{"formula": "Pb(AsF₆)F₃(1 0 0)", "sg": "#15", "xc": "r2SCAN+rVV10", "electron affinity (semilocal DFT) [eV]": 9.24, "semilocal ionisation potential IP = E_vac − EV [eV]": 11.04}
{"formula": "copper zirconium bromide (Cu₂ZrBr₆)", "sg": "#148", "case": "(11-26) surface plane", "xc": "r2SCAN+rVV10", "electron affinity (semilocal DFT) [eV]": 4.60, "semilocal ionisation potential IP = E_vac − EV [eV]": 6.07}
{"formula": "GaOBr", "sg": "Pca21", "case": "(010) surface", "xc": "r2SCAN+rVV10", "electron affinity (semilocal DFT) [eV]": 4.68, "semilocal ionisation potential IP = E_vac − EV [eV]": 7.16}
{"formula": "magnesium indium selenide (MgIn₂Se₄)", "sg": "#166", "case": "(0001) surface plane", "xc": "r2SCAN+rVV10", "electron affinity (semilocal DFT) [eV]": 4.68, "semilocal ionisation potential IP = E_vac − EV [eV]": 5.64}
{"formula": "TlAs4O6I", "sg": "P6/mmm", "case": "(0001) surface", "xc": "r2SCAN+rVV10", "electron affinity (semilocal DFT) [eV]": 3.16, "semilocal ionisation potential IP = E_vac − EV [eV]": 6.20}
{"formula": "Sn₂OIF(0 2 1)", "sg": "#67", "xc": "r2SCAN+rVV10", "electron affinity (semilocal DFT) [eV]": 3.97, "semilocal ionisation potential IP = E_vac − EV [eV]": 5.63}
{"formula": "TlLaI4", "sg": "C2/m", "case": "(100) surface", "xc": "r2SCAN+rVV10", "electron affinity (semilocal DFT) [eV]": 3.93, "semilocal ionisation potential IP = E_vac − EV [eV]": 6.23}
{"formula": "lead indium fluoride (PbInF₇)", "sg": "#2", "case": "(0 0 1) surface plane", "xc": "r2SCAN+rVV10", "electron affinity (semilocal DFT) [eV]": 7.97, "semilocal ionisation potential IP = E_vac − EV [eV]": 10.51}
{"formula": "beta-Cu₂HgI₄(1 0 1)", "xc": "r2SCAN+rVV10", "electron affinity (semilocal DFT) [eV]": 4.31, "semilocal ionisation potential IP = E_vac − EV [eV]": 5.27}
{"formula": "lithium thallium indium chloride (LiTl₂InCl₆)", "sg": "#225", "case": "(1 1 0) surface plane", "xc": "r2SCAN+rVV10", "electron affinity (semilocal DFT) [eV]": 4.15, "semilocal ionisation potential IP = E_vac − EV [eV]": 7.79}
{"formula": "gallium aluminum sulfide (GaAlS₃)", "sg": "#9", "case": "(0 1 0) surface plane", "xc": "r2SCAN+rVV10", "electron affinity (semilocal DFT) [eV]": 3.46, "semilocal ionisation potential IP = E_vac − EV [eV]": 6.30}
{"formula": "Zn₂P₂SeS₅(0 0 1)", "sg": "#2", "xc": "r2SCAN+rVV10", "electron affinity (semilocal DFT) [eV]": 3.64, "semilocal ionisation potential IP = E_vac − EV [eV]": 6.10}
{"formula": "zinc gallium aluminum selenide (ZnGaAlSe₄)", "sg": "#82", "case": "(1 0 0) surface plane", "xc": "r2SCAN+rVV10", "electron affinity (semilocal DFT) [eV]": 4.61, "semilocal ionisation potential IP = E_vac − EV [eV]": 6.89}
{"formula": "CdAl₂PoTe₃(0 0 1)", "sg": "#1", "xc": "r2SCAN+rVV10", "electron affinity (semilocal DFT) [eV]": 4.10, "semilocal ionisation potential IP = E_vac − EV [eV]": 6.07}
{"formula": "IrSeI(1 0 0)", "sg": "#216", "xc": "r2SCAN+rVV10", "electron affinity (semilocal DFT) [eV]": 4.21, "semilocal ionisation potential IP = E_vac − EV [eV]": 5.52}
{"formula": "gamma-ZnCl₂(0 0 1)", "xc": "r2SCAN+rVV10", "electron affinity (semilocal DFT) [eV]": 3.70, "semilocal ionisation potential IP = E_vac − EV [eV]": 8.03}
{"formula": "matlockite-type BiOI(0 0 1)", "xc": "r2SCAN+rVV10", "electron affinity (semilocal DFT) [eV]": 4.54, "semilocal ionisation potential IP = E_vac − EV [eV]": 6.54}
{"formula": "ZnInIO₆(10-10)", "sg": "#150", "xc": "r2SCAN+rVV10", "electron affinity (semilocal DFT) [eV]": 6.72, "semilocal ionisation potential IP = E_vac − EV [eV]": 8.48}
{"formula": "lithium thallium chloride (LiTl₃Cl₆)", "sg": "#14", "case": "(0 1 1) surface plane", "xc": "r2SCAN+rVV10", "electron affinity (semilocal DFT) [eV]": 5.04, "semilocal ionisation potential IP = E_vac − EV [eV]": 6.91}
{"formula": "Cu2WS4", "sg": "P-42m", "case": "(001) surface", "xc": "r2SCAN+rVV10", "electron affinity (semilocal DFT) [eV]": 4.38, "semilocal ionisation potential IP = E_vac − EV [eV]": 5.84}
{"formula": "CdSb₂O₄(1 0 0)", "sg": "#11", "xc": "r2SCAN+rVV10", "electron affinity (semilocal DFT) [eV]": 2.41, "semilocal ionisation potential IP = E_vac − EV [eV]": 5.08}
{"formula": "Sr₂InO₃Cl(0 0 1)", "sg": "#129", "xc": "r2SCAN+rVV10", "electron affinity (semilocal DFT) [eV]": 2.96, "semilocal ionisation potential IP = E_vac − EV [eV]": 5.85}
{"formula": "scandium tungsten oxide (Sc₆WO₁₂)", "sg": "#148", "case": "(0001) surface plane", "xc": "DFT (r2SCAN)", "electron affinity (semilocal DFT) [eV]": 3.33, "semilocal ionisation potential IP = E_vac − EV [eV]": 7.06}
{"formula": "barium niobium oxide (BaNb₂O₆)", "sg": "#55", "case": "(0 1 0) surface plane", "xc": "r2SCAN+rVV10", "electron affinity (semilocal DFT) [eV]": 2.76, "semilocal ionisation potential IP = E_vac − EV [eV]": 5.86}